Simulation summary

| formula | space group | system | theory | remark | result |
|---|---|---|---|---|---|
| TlHgAsS3 | Cmce | Ag-for-Hg substitution (AgHg), sublattice concentration 1/4 | HSE06 | doubtful: it includes the strain energy of another functional's geometry | substitution energy E_sub 0.99 eV |
| Mg3La | - | (0001)-cut slab, about 8 Å thick, with cadmium in place of the outermost lanthanum | HSE06 | doubtful | DOS near E_F (about ±0.2 eV) 0.381 states/eV per atom |
| ordered Mg0.5Zn0.5O | P63mc | neutral vacancy on the O sublattice (VO) (next to 1 Mg and 3 Zn), 32-atom supercell | r2SCAN | - | mean radial displacement of the defect's first coordination shell (positive outward) -0.106 angstrom; maximum displacement of a host atom from its unrelaxed position 0.155 angstrom |
| Mo6Co | I4/mmm | - | PBEsol+DMFT | - | largest persistent d-electron local moment in the paramagnet 1.005 Bohr magnetons; largest equal-time local magnetic moment of any d shell 1.782 Bohr magnetons; quasiparticle mass enhancement factor m*/m_b 1.871 |